[DFT-PBEsol] interstitial C segregated to the NiAl(110)/α-quartz SiO₂(0001) interface with O termination of the SiO₂, 1 solute per 1.74 nm², 15:8 surface unit cell match, twist angle 30°, SiO₂ strain 2.9% and 0.8% (remark: not checked against measurements; an idealized interface, with no sites tried inside the SiO2; the partner has distorted): segregation energy from an interstitial site in bulk NiAl (negative if bound) (most stable site) = -2.18 eV
[DFT-PBEsol] H interstitial at the Σ5 (310)[001] symmetric tilt grain boundary in CsCl-type NiAl, solute coverage of one atom per 0.78 nm² (remark: not checked against measurements): segregation energy from an interstitial site in bulk NiAl (negative if bound) (most stable site) = -0.75 eV
[DFT-r2SCAN] interstitial H at the coincidence interface of NiAl(110) with bcc Ta(110), 0.70 nm² of interface per solute atom, supercell with 2:3 surface cells, rotation angle 0°, in-plane strains in Ta of 0.1% and 0.1% (remark: not checked against measurements; an idealized interface, with no sites tried inside the Ta): segregation energy from an interstitial site in bulk NiAl (negative if bound) (most stable site) = -1.10 eV
[DFT-r2SCAN] NiAl(110)/WC-type TaN(0001) CSL heterointerface (Ta-terminated TaN) with interstitial H, 1 solute per 1.51 nm², 13:20 surface unit cell match, twist angle 16.1°, TaN strain 1.5% and -0.6% (remark: not checked against measurements; an idealized interface, with no sites tried inside the TaN): segregation energy from an interstitial site in bulk NiAl (negative if bound) (most stable site) = -0.89 eV
[DFT-r2SCAN] NiAl(110)/3C-SiC(111) CSL heterointerface (Si-terminated SiC) with interstitial O, solute at the most stable interstitial site, one per 1.16 nm², 10:14 coincidence cell, 10.9° rotation, SiC strained by 1.4% and -0.6% (remark: not checked against measurements; an idealized interface, with no sites tried inside the SiC): segregation energy from an interstitial site in bulk NiAl (negative if bound) = -3.39 eV
[DFT-r2SCAN] interstitial O at the metastable form of the coincidence interface of NiAl(110) with N-terminated wurtzite AlN(000-1), solute at the most stable interstitial site, one per 0.93 nm², 8:11 coincidence cell, 12.4° rotation, AlN strained by 3.7% and -2.7% (remark: not checked against measurements; an idealized interface, with no sites tried inside the AlN; the clean interface may be only metastable): segregation energy from an interstitial site in bulk NiAl (negative if bound) = -2.72 eV
[DFT-r2SCAN] O_i at the NiAl(110)/Ru(0001) CSL interface, 0.93 nm² of interface per solute atom, supercell with 8:15 surface cells, rotation angle 30°, in-plane strains in Ru of -0.2% and -2.2% (remark: not checked against measurements; an idealized interface, with no sites tried inside the Ru): segregation energy from an interstitial site in bulk NiAl (negative if bound) (most stable site) = -0.72 eV
[r²SCAN+rVV10] interstitial H at the coincidence interface of NiAl(110) with two sheets of graphene, one solute atom per 1.04 nm², matched at 9:20 surface cells, rotated by 30°, graphene strained by 0.8% and -1.2% (remark: not checked against measurements; an idealized interface, with no sites tried inside the graphene): segregation energy from an interstitial site in bulk NiAl (negative if bound) (most stable site) = -1.21 eV